Ba8Bi3SbSe2 [C2]
functional: DFT (r2SCAN)
shear modulus: 15 GPa
Young's modulus: 39 GPa

Zn2MgS3 [Cmc2_1]
functional: hybrid DFT (HSE06)
volume: 20.9 Å³/atom

IrLa7O12 (0001) [R-3]
functional: DFT (r2SCAN)
ionization energy: 4.80 eV

InCaN [P4/nmm], neutral v_N defect
functional: DFT (r2SCAN)
change of the net moment by a vacancy: 0.00 μB

Co3LaKGe3 [P4/nmm]
functional: r²SCAN+rVV10
volume: 18.9 Å³/atom

PrC12Br2 [Fmmm]
functional: r²SCAN+rVV10
remark: 4f moments left out
net magnetic moment: 0.00 μB/atom

Mo2Nb2O11 [P-1]
functional: DFT (r2SCAN)
net magnetic moment: 0.00 μB/atom

Na23Sb7S32 [C2]
functional: DFT (r2SCAN)
net magnetic moment: 0.00 μB/atom